First-principles data

compound	symmetry	functional	remark	κ<sub>e</sub> (Wiedemann–Franz, 300 K) [W/(m K)]	ratio of bulk modulus to shear modulus	speed of sound (longitudinal) [km/s]	shear sound velocity [km/s]	Debye-averaged speed of sound [km/s]	Debye temperature T<sub>D</sub> [K]	theoretical minimum κ<sub>L</sub> [W/(m K)]
MgZrAgAu	F-43m	r²SCAN	metallic, and in good metals electrons carry most of the heat	28	2.99	4.22	2.03	2.28	256	0.65